Computed values

| Crystal | System | Functional | Remark | Result |
|---|---|---|---|---|
| bromine-passivated silicon (001) surface with 2×1 periodicity | neutral P atom on Si's site, 2.36 nm² simulation cell | RPBE//r²SCAN+rVV10 | r2SCAN+rVV10 missed its lab check | layer-9-to-top-layer segregation energy, negative values favour segregation 0.68 eV; layer-9-to-layer-2 segregation energy, negative values favour segregation 0.00 eV; segregation energy from layer 9 to layer 3 (between dimer rows), negative if favorable 0.20 eV; E_seg, 9th → 3rd layer, under a dimer row (negative if favorable) -0.04 eV; segregation energy from layer 9 to layer 4 (between dimer rows), negative if favorable 0.11 eV; ΔE(9→4) under a dimer row, negative when favorable -0.09 eV |
| −1.5% biaxially strained Si(001)-2×1 with H termination | neutral Sn atom on Si's site, computational cell spanning 2.29 nm^2 | HSE06-D3(BJ)//r²SCAN+rVV10 | r2SCAN+rVV10 missed its lab check | segregation energy from the ninth atomic layer to the top atomic layer (negative if favourable) -0.14 eV; segregation energy from the ninth atomic layer to the second atomic layer (negative if favourable) -0.13 eV; segregation energy from the ninth atomic layer to the third atomic layer (between the dimer rows) (negative if favourable) -0.23 eV; segregation energy from the ninth atomic layer to the third atomic layer (under a dimer row) (negative if favourable) 0.09 eV; segregation energy from the ninth atomic layer to the fourth atomic layer (between the dimer rows) (negative if favourable) -0.18 eV; segregation energy from the ninth atomic layer to the fourth atomic layer (under a dimer row) (negative if favourable) 0.18 eV |
| chlorine-passivated germanium (001) surface with 2×1 periodicity | neutral In atom on Ge's site, 1.28 nm² simulation cell | r²SCAN+rVV10 | this method missed its lab check | layer-9-to-top-layer segregation energy, negative values favour segregation -0.57 eV; layer-9-to-layer-2 segregation energy, negative values favour segregation -0.07 eV; segregation energy from layer 9 to layer 3 (between dimer rows), negative if favorable -0.32 eV; E_seg, 9th → 3rd layer, under a dimer row (negative if favorable) 0.19 eV; segregation energy from layer 9 to layer 4 (between dimer rows), negative if favorable -0.18 eV; ΔE(9→4) under a dimer row, negative when favorable 0.18 eV |